| formula | symmetry | measured | theory | formation enthalpy [eV atom⁻¹] |
|---|---|---|---|---|
| AgSe2 | Pa-3 | - | r2SCAN | -0.09 |
| CsInSn2S6 | P-31m | - | PBE | -0.66 |
| NaSrZn$_2$Ge$_2$ | P-3m1 | - | r2SCAN | -0.35 |
| PbPtBr$_6$ | R-3 | - | r2SCAN+rVV10 | -0.58 |
| TaNSe | P4/nmm | - | r2SCAN+rVV10 | -0.99 |
| LaRhP | I4$_1$md | - | r2SCAN | -1.40 |
| BaAl$_2$TeSe$_3$ | Aem2 | - | HSEsol | -1.37 |
| infinite-layer SrCuO$_2$ | - | - | r2SCANh | -1.94 |
| ThRhC | P4$_2$/mmc | - | r2SCAN | -0.54 |
| KVSi$_2$O$_6$ | C2/c | - | r2SCAN+U | -2.84 |
| Sc7ZrTi | Ama2 | - | r2SCAN | 0.04 |
| Na$_3$Mn$_2$O$_5$ | P-1 | - | r2SCAN+U | -1.95 |
| Ti4V3C2N5 | I4/mmm | - | r2SCAN | -1.42 |
| Ca$_2$Y$_2$S$_5$ | Cmc2$_1$ | - | r2SCAN+rVV10 | -2.42 |
| NaMg(CN$_2$)(N$_3$) | P2$_1$/m | - | r2SCAN | -0.43 |
| CaBeF4 | Cmcm | - | r2SCAN | -3.89 |
| Li7PaO6 | R3 | - | r2SCAN | -2.49 |
| BaVN$_2$I | C222$_1$ | - | r2SCAN+rVV10 | -1.37 |
| LaOsBe12 | Fm-3c | - | r2SCAN+rVV10 | 0.02 |
| Pb2O3 | Pcca | Pb2O3 (P21/c): formation enthalpy -491.7 kJ/mol (298 K) | r2SCAN | -1.03 |
| Chevrel-phase lanthanum molybdenum sulfide | - | - | r2SCAN | -1.12 |
| K2NiF4-type Sr$_2$ZrO$_4$ | - | - | PBE | -3.10 |
| Li$_3$SiB$_2$C$_2$ | P3m1 | - | r2SCAN | -0.31 |
| RaCd2As2 | I4/mmm | - | HSEsol | -0.67 |